{"compound": "C4Br4S3", "space_group": "P-1", "system": "under biaxial strain of -0.75% in the (010) plane", "method": "LDA", "remark": "doubtful", "hole conductivity effective mass (directional harmonic mean) [m_0]": 3.425}
{"compound": "monoclinic Ga2S3", "space_group": "Cc", "system": "under biaxial strain of +1.2% in the (001) plane", "method": "r2SCAN", "remark": "doubtful", "hole conductivity effective mass (directional harmonic mean) [m_0]": 0.932}
{"compound": "CuInC4N4", "space_group": "P-43m", "method": "LAK", "remark": "doubtful", "hole conductivity effective mass (directional harmonic mean) [m_0]": 6.435}
{"compound": "WSeBr2I2", "space_group": "P1", "method": "LDA", "remark": "doubtful", "hole conductivity effective mass (directional harmonic mean) [m_0]": 1.506}
{"compound": "Pb4Cd2O4BrCl3", "space_group": "P1", "system": "under biaxial strain of +0.75% in the (010) plane", "method": "r2SCAN+rVV10", "hole conductivity effective mass (directional harmonic mean) [m_0]": 1.363, "strain energy [meV atom⁻¹]": 0.643, "mean in-plane stress σ_∥ (positive = tensile) [GPa]": 0.655}
{"compound": "moganite (SiO2)", "system": "uniaxially strained by -3% along [100]", "method": "r2SCAN", "remark": "doubtful", "hole conductivity effective mass (directional harmonic mean) [m_0]": 3.252}
{"compound": "Ag2AlBO4", "space_group": "I-4", "method": "PBEsol", "remark": "doubtful", "hole conductivity effective mass (directional harmonic mean) [m_0]": 3.566}
{"compound": "Ga2Al2NP3", "space_group": "Cm", "system": "+2% biaxial strain parallel to (100), zero out-of-plane strain", "method": "LDA", "hole conductivity effective mass (directional harmonic mean) [m_0]": 0.230}
{"compound": "SbIn3S4Te2", "space_group": "Cm", "method": "r2SCAN", "remark": "doubtful", "hole conductivity effective mass (directional harmonic mean) [m_0]": 1.078}
{"compound": "Sr2Bi2O2Se3", "space_group": "C2/m", "system": "+3% biaxial strain parallel to (001), zero out-of-plane strain", "method": "PBEsol", "remark": "doubtful", "hole conductivity effective mass (directional harmonic mean) [m_0]": 0.371}
{"compound": "C7H9NO2S", "space_group": "P1", "system": "under 3 GPa", "method": "rev-vdW-DF2", "remark": "doubtful", "hole conductivity effective mass (directional harmonic mean) [m_0]": 2.413}
{"compound": "Rb2MgCdF6", "space_group": "Fm-3m", "system": "+1% biaxial strain in the (001) plane", "method": "HSE06", "remark": "doubtful: two programs disagree under PBEsol", "hole conductivity effective mass (directional harmonic mean) [m_0]": 7.609}
{"compound": "BaBi2S6", "space_group": "P-31m", "method": "TASK", "hole conductivity effective mass (directional harmonic mean) [m_0]": 2.114}
{"compound": "IrAuS4", "space_group": "P2/m", "system": "under biaxial strain of +0.75% in the (001) plane", "method": "PBEsol", "hole conductivity effective mass (directional harmonic mean) [m_0]": 0.538, "strain energy [meV atom⁻¹]": 1.284, "mean in-plane stress σ_∥ (positive = tensile) [GPa]": 1.486}
{"compound": "RaAgSF", "space_group": "P4/nmm", "system": "uniaxially strained by -1.5% along [001]", "method": "TASK", "hole conductivity effective mass (directional harmonic mean) [m_0]": 1.019}
{"compound": "C3H3N7S3", "space_group": "P-1", "method": "r2SCAN+rVV10", "remark": "doubtful", "hole conductivity effective mass (directional harmonic mean) [m_0]": 4.339}
{"compound": "C16H8Te3", "space_group": "P212121", "method": "r2SCAN+D3(BJ)", "remark": "doubtful", "hole conductivity effective mass (directional harmonic mean) [m_0]": 2.436}
{"compound": "HgCoC4N4Se4", "space_group": "I-4", "method": "r2SCAN", "remark": "doubtful", "hole conductivity effective mass (directional harmonic mean) [m_0]": 1.812}
{"compound": "CaSc2O4", "space_group": "Pnma", "system": "uniaxially strained by +1.5% along [010]", "method": "PBEsol", "hole conductivity effective mass (directional harmonic mean) [m_0]": 1.728, "strain energy [meV atom⁻¹]": 2.294, "axial stress under uniaxial loading (tensile positive) [GPa]": 4.356}
{"compound": "C12H10Cl2HgN2O4", "space_group": "P-1", "system": "under 0.5 GPa", "method": "HSE06+D3(BJ)", "remark": "doubtful", "hole conductivity effective mass (directional harmonic mean) [m_0]": 1.760}
{"compound": "Cd3ZnTe4", "space_group": "R3m", "method": "AM05", "hole conductivity effective mass (directional harmonic mean) [m_0]": 0.167}
{"compound": "C26H34N4", "space_group": "P-1", "system": "under 2 GPa", "method": "GAM", "remark": "doubtful", "hole conductivity effective mass (directional harmonic mean) [m_0]": 1.755}
{"compound": "CsSrSb", "space_group": "P6_3/mmc", "method": "PBEsol", "hole conductivity effective mass (directional harmonic mean) [m_0]": 0.135, "G_Hill [GPa]": 18.06, "aggregate Young's modulus Y (VRH) [GPa]": 43.67, "second-order elastic constant C11 [GPa]": 51.23, "second-order elastic constant C12 [GPa]": 17.58}
{"compound": "MgSnHfO4", "space_group": "Imma", "method": "r2SCAN", "hole conductivity effective mass (directional harmonic mean) [m_0]": 0.634}